GeAsSe [Pnna], Sb on Se's site | r2SCAN+rVV10 | distance from the Sb atom to its nearest neighbour, Ge (charge +1): 2.68 Å | displacement of the Sb atom from the lattice site (charge +1): 0.74 Å | distance from the Sb atom to its nearest neighbour, Ge (charge 0): 2.61 Å | displacement of the Sb atom from the lattice site (charge 0): 0.39 Å | distance from the Sb atom to its nearest neighbour, Ge (charge -1): 2.56 Å | displacement of the Sb atom from the lattice site (charge -1): 0.35 Å